Calculated properties

tetragonal ZrSiO4 in I4_1/amd, boron interstitial (B_i) by DFT-r2SCAN => QTAIM charge of the B atom with the defect in the +3 charge state 2.43 e, QTAIM charge of the B atom with the defect in the +1 charge state 1.00 e, QTAIM charge of the B atom with the defect in the -1 charge state -0.29 e, QTAIM charge of the B atom with the defect in the -2 charge state -0.67 e, QTAIM charge of the B atom with the defect in the -3 charge state -0.95 e
GeAsSe in Pnna, interstitial B by r2SCAN+rVV10 => QTAIM charge of the B atom with the defect in the 0 charge state -0.17 e, QTAIM charge of the B atom with the defect in the -1 charge state -0.18 e, QTAIM charge of the B atom with the defect in the -2 charge state -0.17 e, QTAIM charge of the B atom with the defect in the -3 charge state -0.17 e
Zn2SnO4 in P4122, interstitial B by DFT-r2SCAN => QTAIM charge of the B atom with the defect in the +3 charge state 2.40 e
bare AlN(11-20), neutral B atom on Al's site, 1.07 nm² cell by r2SCAN+rVV10 => Bader charge of the B atom in the top atomic layer 2.26 e, net Bader charge on the B atom in the second atomic layer 2.21 e, q(B) from Bader partitioning, layer 3 2.18 e, q_Bader(B), fourth atomic layer 2.19 e, net atomic charge of B from Bader analysis, fifth atomic layer 2.18 e
alpha-NbO2 in I41/a, interstitial B by DFT-r2SCAN (remark: this charge state isn't settled) => QTAIM charge of the B atom with the defect in the +7 charge state 2.42 e, QTAIM charge of the B atom with the defect in the +5 charge state 2.43 e, QTAIM charge of the B atom with the defect in the +3 charge state 2.42 e